Within PBEsol on HSE06 geometries, a carbon atom occupying a silicon lattice site adjacent to an arsenic atom occupying a silicon lattice site in α-quartz SiO2 (charge 0, spin 1/2, about C1 symmetry, nucleus: O with 1 Si at 1.62 Å and 1 As at 1.73 Å, 1.73 Å from the atom with the most spin, the higher in isotropic coupling's size of 2 such) (remark: this charge is never the stable one) is found to have a ¹⁷O isotropic hyperfine coupling constant of -24.8 MHz, an anisotropic ¹⁷O hyperfine coupling constant b (A∥ = a + 2b) of -8.91 MHz, an electric quadrupole interaction constant eQV_zz/h of O-17 of -7.53 MHz and a ∫(ρ↑ − ρ↓) dV over the atom's Voronoi cell of 0.051 electrons.
Within PBEsol on HSE06 geometries, Ti on Hf's site next to a vacancy of O in monoclinic HfO2 [P21/c] (charge +1, spin 1/2, on the O site with 3 Hf at a mean 2.08 Å, about C1 symmetry, nucleus: O with 1 Ti at 2.02 Å and 3 Hf at 2.14 to 2.23 Å, 2.02 Å from the atom with the most spin) is found to have a ¹⁷O isotropic hyperfine coupling constant of -1.57 MHz, an anisotropic ¹⁷O hyperfine coupling constant b (A∥ = a + 2b) of -2.90 MHz, an electric quadrupole interaction constant eQV_zz/h of O-17 of -0.84 MHz and a ∫(ρ↑ − ρ↓) dV over the atom's Voronoi cell of 0.016 electrons.
Within HSE06, a vacant aluminum site adjacent to a silicon atom occupying an aluminum lattice site in α-Al2O3 (charge 0, spin 1, about C1 symmetry, nucleus: O with 3 Al at 1.87 to 1.94 Å, with the most spin, mean of 2 alike) is found to have a ¹⁷O isotropic hyperfine coupling constant of -25.8 MHz, an anisotropic ¹⁷O hyperfine coupling constant b (A∥ = a + 2b) of -61.2 MHz, an electric quadrupole interaction constant eQV_zz/h of O-17 of -13.1 MHz, a η_Q of 0.22, a ∫(ρ↑ − ρ↓) dV over the atom's Voronoi cell of 0.788 electrons and an atomic s spin population ρ_s (PAW sphere) of 0.012 electrons.
Within DD-PBE0 on HSE06 geometries, a native oxygen interstitial adjacent to interstitial hydrogen in monoclinic ZrO2 (charge 0, spin 1/2, about C1 symmetry, nucleus: O with 1 H at 0.97 Å and 3 Zr at 2.28 to 2.40 Å, part of the defect, 2.04 Å from the atom with the most spin) (remark: this charge is never the stable one) is found to have a ¹⁷O isotropic hyperfine coupling constant of -74.7 MHz, an anisotropic ¹⁷O hyperfine coupling constant b (A∥ = a + 2b) of -43.6 MHz, an electric quadrupole interaction constant eQV_zz/h of O-17 of 4.54 MHz and a ∫(ρ↑ − ρ↓) dV over the atom's Voronoi cell of 0.243 electrons.
Within HSE06, a vacant nitrogen site in Si2N2O [No. 36] (charge 0, spin 1/2, about C1 symmetry, nucleus: O with 2 Si at 1.63 to 1.64 Å, 3.88 Å from the atom with the most spin) (remark: a lower, rearranged state exists; the state is in doubt) is found to have a ¹⁷O isotropic hyperfine coupling constant of -27.8 MHz, an anisotropic ¹⁷O hyperfine coupling constant b (A∥ = a + 2b) of -2.24 MHz, an electric quadrupole interaction constant eQV_zz/h of O-17 of -5.60 MHz, a η_Q of 0.06, a ∫(ρ↑ − ρ↓) dV over the atom's Voronoi cell of 0.015 electrons and an atomic s spin population ρ_s (PAW sphere) of 0.003 electrons.
Within r2SCAN on HSE06 geometries, a nitrogen atom occupying an oxygen lattice site in cubic In2O3 (charge 0, spin 1/2, about C1 symmetry, nucleus: O with 4 In at 2.17 to 2.21 Å, 2.84 Å from the atom with the most spin) (remark: in a test radical the isotropic part was over 25% off the all-electron value) is found to have a ¹⁷O isotropic hyperfine coupling constant of -11.9 MHz and an anisotropic ¹⁷O hyperfine coupling constant b (A∥ = a + 2b) of -7.65 MHz.
A copper atom occupying a gallium lattice site in β-Ga2O3 (charge -1, spin 1/2, on the Ga site with 6 O at a mean 2.00 Å, about C1 symmetry, nucleus: O with 2 Ga at 1.82 Å and 1 Cu at 1.95 Å, 1.95 Å from the atom with the most spin) was studied in HSE06, where its ¹⁷O isotropic hyperfine coupling constant equals -58.9 MHz, its anisotropic ¹⁷O hyperfine coupling constant b (A∥ = a + 2b) equals -8.32 MHz, its electric quadrupole interaction constant eQV_zz/h of O-17 equals 6.91 MHz, its η_Q equals 0.06, its ∫(ρ↑ − ρ↓) dV over the atom's Voronoi cell equals 0.047 electrons and its atomic s spin population ρ_s (PAW sphere) equals 0.007 electrons.
Within DD-PBE0 on HSE06 geometries, a magnesium atom occupying a titanium lattice site in rutile TiO2 (charge -1, spin 1/2, about Cs symmetry, nucleus: O with 3 Ti at 1.93 to 1.99 Å, 2.72 Å from the atom with the most spin, mean of 2 alike) (remark: this charge is never the stable one) is found to have a ¹⁷O isotropic hyperfine coupling constant of -6.89 MHz, an anisotropic ¹⁷O hyperfine coupling constant b (A∥ = a + 2b) of -6.59 MHz, an electric quadrupole interaction constant eQV_zz/h of O-17 of 1.60 MHz and a ∫(ρ↑ − ρ↓) dV over the atom's Voronoi cell of 0.038 electrons.